First-principles data

Formula & Space group & Functional & Result \\
\hline
RbIO$_3$ & R3m & DFT-r2SCAN & elastic constant C$_{11}$ 52.0 GPa; elastic constant C$_{12}$ 17.2 GPa; elastic constant C$_{13}$ 16.6 GPa; elastic constant C$_{33}$ 37.4 GPa; elastic constant C$_{44}$ 18.3 GPa; elastic constant C$_{14}$ 0.4 GPa \\
AgInGeSe$_4$ & I$\bar{4}$ & r²SCAN+rVV10 and r²SCAN & elastic constant C$_{11}$ 52.2 GPa; elastic constant C$_{12}$ 28.7 GPa; elastic constant C$_{13}$ 30.5 GPa; elastic constant C$_{33}$ 50.7 GPa; elastic constant C$_{44}$ 24.8 GPa; elastic constant C$_{66}$ 28.1 GPa \\
MgAl$_2$Te$_4$ & I$\bar{4}$ & r²SCAN+rVV10 and r²SCAN & elastic constant C$_{11}$ 46.1 GPa; elastic constant C$_{12}$ 20.0 GPa; elastic constant C$_{13}$ 27.5 GPa; elastic constant C$_{33}$ 46.6 GPa; elastic constant C$_{44}$ 25.9 GPa; elastic constant C$_{66}$ 21.0 GPa \\
BaCa$_2$SbAs & P4mm & r²SCAN+rVV10 and r²SCAN & elastic constant C$_{11}$ 55.3 GPa; elastic constant C$_{12}$ 12.0 GPa; elastic constant C$_{13}$ 22.5 GPa; elastic constant C$_{33}$ 31.1 GPa; elastic constant C$_{44}$ 4.8 GPa; elastic constant C$_{66}$ 19.8 GPa \\
FeZr$_2$S$_4$ & Cm & r²SCAN and PBEsol+U & elastic constant C$_{44}$ 37.5 GPa; elastic constant C$_{55}$ 36.9 GPa; elastic constant C$_{66}$ 36.1 GPa; elastic constant C$_{15}$ 8.4 GPa; elastic constant C$_{25}$ -9.1 GPa; elastic constant C$_{35}$ -19.1 GPa \\
ZnBeSe$_2$ & P$\bar{4}$m2 & DFT-r2SCAN & elastic constant C$_{11}$ 133 GPa; elastic constant C$_{12}$ 27.8 GPa; elastic constant C$_{13}$ 54.2 GPa; elastic constant C$_{33}$ 112 GPa; elastic constant C$_{44}$ 51.8 GPa; elastic constant C$_{66}$ 27.3 GPa \\
Th$_3$P$_4$ & I$\bar{4}$3d & DFT-r2SCAN & elastic constant C$_{11}$ 195 GPa; elastic constant C$_{12}$ 68.6 GPa; elastic constant C$_{44}$ 58.4 GPa \\
B$_2$SeS$_2$ & I4$_1$md & DFT-r2SCAN & elastic constant C$_{11}$ 208 GPa; elastic constant C$_{12}$ 20.3 GPa; elastic constant C$_{13}$ 27.0 GPa; elastic constant C$_{33}$ 138 GPa; elastic constant C$_{44}$ 69.2 GPa; elastic constant C$_{66}$ 45.7 GPa \\